DFT results

crystal; space group; system; method; remark; A_iso(³³S) [MHz]; dipolar part T of the ³³S hyperfine tensor (A∥ = A_iso + 2T) [MHz]
baddeleyite-type hafnium oxide; -; sulfur–niobium complex (S_O–Nb_Hf), charge -1, spin 1, on the O site with 3 Hf at a mean 2.08 Å, about C1 symmetry, nucleus: S with 1 Nb at 2.34 Å, 3 Hf at 2.37 to 3.06 Å and 1 O at 2.69 Å, part of the defect, 2.34 Å from the atom with the most spin; r²SCAN on HSE06 geometries; the isotropic part lacks core polarization; -4.25; -0.65
α-quartz germanium dioxide; P3_121; sulfur substituting for oxygen (S_O), charge +1, spin 1/2, about C1 symmetry, nucleus: S with 2 Ge at 2.26 to 2.28 Å, part of the defect and with the most spin; PBEsol on HSE06 geometries; "a lower, rearranged state exists; the isotropic part lacks core polarization"; 17.4; 69.8